First-principles data

Compound & System & Functional & Remark & Result \\
\hline
cubic diamond (carbon) & Sn(C)–V(C), charge +1, spin 1/2, about C2h symmetry, nucleus: C with 3 C at 1.51 Å and 1 Sn at 2.09 Å, with the most spin, mean of 2 alike & r²SCAN on HSE06 geometries & - & local spin population from Voronoi analysis 0.225 electrons \\
monoclinic Hf0.25Zr0.75O2, space group P21/c, with Si substituted on 3.12% of the cation sublattice & fully relaxed, single Zr24Hf7SiO64 SQS & GGA-PBEsol & not checked against measurements & direction-averaged optical permittivity 5.16 \\
H-decorated V_N near the interface between Al2O3 and Al0.25Ga0.75N(0001) & 1.5 Å into the Al0.25Ga0.75N from its (0001) gallium-face interface with Al2O3 (interface 1) & HISS & one site in one model; a metastable level in HSE06; includes a wider rearrangement of the stack; the same calculation in HSE06 missed its lab check & ε(+1/0) − E_VBM, Al0.25Ga0.75N 2.42 eV \\
In-Zn-O in the amorphous phase (In:Zn at. ratio 1:3) & O atom (bonded to 4 Zn; 3.45 Å from the defect) at an O vacancy (charge +2; the missing O was bonded to 1 In and 3 Zn; nearest metals Zn at 2.1 Å, Zn at 2.1 Å, In at 2.5 Å, Zn at 2.8 Å and In at 3.3 Å) & r2SCAN meta-GGA & not checked against measurements; a learned potential made the glass; without the cell's charged background, about 0.2 eV higher per unit of positive charge; with the core hole its sign may differ & initial-state ΔBE(O 1s) vs. the O mean in the defect-free film 0.20 eV; O 1s BE shift (initial state only, same atom, defective minus pristine) 0.09 eV \\